Calculated properties

formula & space group & functional & result \\
\hline
GaAl$_2$N$_3$ & I$\bar{4}$m2, no. 119 & PET-OMAD-S (machine-learned potential) & mean lattice thermal conductivity at 300 K 110.0 W/(m K); lattice thermal conductivity across the c axis at 300 K 129.2 W/(m K); mean lattice thermal conductivity at 300 K with a single isotope of each element 115.1 W/(m K) \\
GaAl2P3 & P3m1 & PET-MAD-S 1.6 (machine-learned potential) & mean lattice thermal conductivity at 300 K 50.08 W/(m K); lattice thermal conductivity across the c axis at 300 K 57.63 W/(m K); lattice thermal conductivity along the c axis at 300 K 34.98 W/(m K); mean lattice thermal conductivity at 300 K with a single isotope of each element 51.20 W/(m K) \\